Calculated properties

- rhombohedral ScHgGaO4 (#160): DFT-PBE electron band mass 0.32 m_0
- MgO2 (Pa-3), neutral Mg vacancy, 24-atom cell: DFT (LDA) net μ_spin per cell 2 μ_B, highest spin moment of any atom 0.139 μ_B
- rhombohedral RuIr (#166): DFT-PBEsol average DOS within approximately ±0.2 eV of the Fermi level 0.936 states/eV per atom, mean Fermi speed 6.861 10⁵ m/s
- trigonal ordered Mg0.75Zn0.25O(11-20) slab (#156), thickness t = 8.0 Å: TPSS calculated direct gap E_g,dir 2.487 eV
- monoclinic Hf2P3I3 (#6): DFT-PBE average DOS within approximately ±0.2 eV of the Fermi level 0.176 states/eV per atom
- rhombohedral CaHfO2F2 (#160): DFT (LDA) (remark: doubtful) harmonic mean of the directional hole effective masses 2.491 m_0
- GaAl5N6 (Cm): mBJ calculated largest E_g near the Fermi energy 5.034 eV, calculated energy gap between occupied and unoccupied states 5.034 eV
- Pt2Mo-type VNi2: DFT (LDA) average DOS within approximately ±0.4 eV of the Fermi level 0.875 states/eV per atom